Computed values

ordered Zr1.5Ti1.5VC2N2 [P2/m] | revTPSS (remark: doubtful: it includes the strain energy of another functional's geometry) | energy of mixing from Ti3VC2N2 and Zr3VC2N2 in the R-3m structure: 50.08 meV/atom